DFT results

1. Ru [P63/mmc], cleavage through a sheet of Se on Ru sites in the (0001) plane, 3.95 Se per nm² or 1 per 4 primitive cells of the plane, neutral cell, cut between atomic planes 2.13 Å apart: RPBE on rescaled r2SCAN geometries (remark: the same calculation in r2SCAN missed its lab check) change in relaxed work of separation per Se atom (bulk-to-surface segregation energy, negative if embrittling) -2.71 eV, change in relaxed work of separation ΔW_sep/W_sep,0 relative to the pure crystal -34.5 %